Computed values

Pt3IrLa2Ge4 [P-4m2, no. 115]; r2SCAN; worst-axis resistivity scaling figure of merit ρ_0 × λ 56.4 ×10⁻¹⁶ Ω m²; transport spin polarization P_t 0.0 %
Sc6BiSe5 [C2/m, no. 12]; r2SCAN; worst-axis resistivity scaling figure of merit ρ_0 × λ 25.4 ×10⁻¹⁶ Ω m²
Pd6Ca2As3 [P-62m, no. 189]; r2SCAN; worst-axis resistivity scaling figure of merit ρ_0 × λ 39.0 ×10⁻¹⁶ Ω m²
Ga6V2Ti3 [Pmmn, no. 59]; r2SCAN; worst-axis resistivity scaling figure of merit ρ_0 × λ 32.4 ×10⁻¹⁶ Ω m²
Au4PdBa2Ge3 [P-4m2, no. 115]; r2SCAN; worst-axis resistivity scaling figure of merit ρ_0 × λ 51.2 ×10⁻¹⁶ Ω m²
YMgFe [Cmcm]; r2SCAN; worst-axis resistivity scaling figure of merit ρ_0 × λ 67.5 ×10⁻¹⁶ Ω m²
PtMg6 [Cmcm, no. 63]; r2SCAN; worst-axis resistivity scaling figure of merit ρ_0 × λ 18.9 ×10⁻¹⁶ Ω m²
Au4Rh3La2 [Fmmm, no. 69]; r2SCAN; worst-axis resistivity scaling figure of merit ρ_0 × λ 23.1 ×10⁻¹⁶ Ω m²; transport spin polarization P_t 21 %
ScLaGe2 [Pnma, no. 62]; r2SCAN; worst-axis resistivity scaling figure of merit ρ_0 × λ 63.8 ×10⁻¹⁶ Ω m²
Pt2RuLa6 [P21/c, no. 14]; r2SCAN; worst-axis resistivity scaling figure of merit ρ_0 × λ 33.6 ×10⁻¹⁶ Ω m²
CoFe4SiB2 [I4/mcm, no. 140]; r2SCAN; worst-axis resistivity scaling figure of merit ρ_0 × λ 13.0 ×10⁻¹⁶ Ω m²; transport spin polarization P_t 56 %
FeCr [P4/nmm, no. 129]; r2SCAN; worst-axis resistivity scaling figure of merit ρ_0 × λ 18.4 ×10⁻¹⁶ Ω m²; transport spin polarization P_t -17 %